Calculated properties

TaNbCN [P3m1], F at the N position (F_N), 25% F-doped | WC | density of states within about 0.4 eV of the Fermi level 0.397 states/eV per atom
Rh7In3 [C2/m], (100) surface, d_slab = 13.7 Å | r2SCAN+D3(BJ)+SOC (remark: doubtful: it includes the strain energy of another functional's geometry) | surface energy 2.01 J/m2
Mg2TaN3 [C2/c] | BLYP | electron effective mass 0.63 m_e
CaAlSiH [P3m1], (11-20) surface, d_slab = 6.2 Å | AM05 | surface energy 1.08 J/m2
Ru4RhNi [P3m1], (11-20) surface, d_slab = 6.7 Å | r2SCAN+rVV10 | density of states within about 0.2 eV of the Fermi level 1.381 states/eV per atom
Pd3AgCuAu3In4 [P3m1] | DFT (r2SCAN) | density 12.19 g/cm³ | mean distance to the nearest neighbour 2.756 Å | lattice constant a 4.582 Å | lattice constant c 11.54 Å | mean distance from Cu to its 14 nearest neighbours 3.021 Å | mean distance from Au to its 14 nearest neighbours 3.023 Å
Hf2ZrTaFe8 [P3m1], neutral Hf vacancy (next to 12 Fe, 3 Hf and 1 Ta), 36-atom cell | DFT (r2SCAN) | mean outward shift of the defect site's first shell of neighbours -0.041 Å | largest shift of a host atom 0.273 Å
BaAl2Se2Te2 [Cccm] | HSE06+BSE | refractive index at 589 nm with excitons 2.673
monoclinic LaTaO4 [P2_1/c] | r2SCAN+D3(BJ) (remark: doubtful: it includes the strain energy of another functional's geometry) | formation energy -3.55 eV/atom
Na3TaS4 [I-42m], (100) surface, d_slab = 15.4 Å | DFT (r2SCAN) | electron affinity 3.47 eV
In3AlN3P [Cm], (010) surface, d_slab = 10.7 Å | HSEsol | electron affinity 4.03 eV
Sr5Sn3 [Fmmm], Si at the Sn position (Si_Sn) (8-fold site), site fraction 1/12 | hybrid DFT (HSE06) | calculated gap between filled and empty levels 0.000 eV
Li2UMo2O10 [P-1], F at the O position (F_O) (site 4 of 5), 10% F-doped | vdW-DF2 | net spin moment of the cell 1 μB | largest spin moment on one atom 0.458 μB
Cu2HgSiS4 [Pmn21], Te substituting for Hg, 1 in 4 | HISS | calculated widest gap near the Fermi level 1.192 eV | calculated gap between filled and empty levels 1.192 eV | net spin moment of the cell 2 μB | largest spin moment on one atom 0.629 μB
VMo2CrN4 [P-6m2], (11-20) surface, d_slab = 6.9 Å | DFT (r2SCAN) | work function 4.12 eV
CaMgTi2O6 [R3], Ag at the Mg position (Ag_Mg), site fraction 1/4 | DFT (LDA) (remark: doubtful) | net spin moment of the cell 0.000 μB | largest spin moment on one atom 0.000 μB